Simulation summary

formula  symmetry  method  Te 5s-band center vs. VBM (occupied states) [eV]  occupation n_5p per Te atom  Te 5p-band center vs. VBM (occupied states) [eV]
tetragonal SnBaNa<sub>2</sub>Te<sub>4</sub>  I-42m  r²SCAN+rVV10  -10.54  4.8  -1.88